DFT results

At the DFT-PBEsol level, CuCNSe in R3m shows a volume of 19.1 Å³ per atom.
At the PBE0@PBE level, SnPbSb2O4Cl2 in Amm2 shows a calculated band gap of 3.39 eV.
At the PBEsol+DMFT level, Y6HfTiO2 in Pmma (2 + 2 superlattice) shows a largest lasting moment of a d shell in the paramagnet of 0.870 μB, a largest instantaneous moment of a d shell of 1.837 μB and a mass enhancement of the quasiparticles of 1.241.
According to DFT-PBEsol, rhombohedral strontium cerium nitride (SrCeN$_2$) in R$\bar{3}$m, No. 166 has a formation energy of -1.26 eV per atom.